Simulation summary

r²SCAN predicts that ScGa2N3 [Imm2] has an E_form of -0.99 eV atom⁻¹.
GGA-PBE gives Sm₃Co₇C₂ [P6₃/mmc] an E_form of -0.15 eV atom⁻¹.
GGA-PBE predicts that Ta₂O₅ [Pbam] has an E_form of -2.78 eV atom⁻¹. Experimentally, Ta2O5 (β, orthorhombic) has a formation enthalpy of -2047.3 kJ/mol.
GGA-PBEsol gives Sr2OBr2 [Cmmm] an E_form of -2.37 eV atom⁻¹.